DFT results

SCAN gives neutral Cu in an interstitial position (Cu_i) in trigonal ordered Ge0.75Si0.25 (#156) (36-atom cell, Ge-rich) (remark: doubtful: it includes the strain energy of another functional's geometry) a defect formation enthalpy ΔHf of 1.5 eV.

LDA gives rhombohedral V2CO (11-20) (#166) (7.3 Å film) a work function φ of 4.3 eV.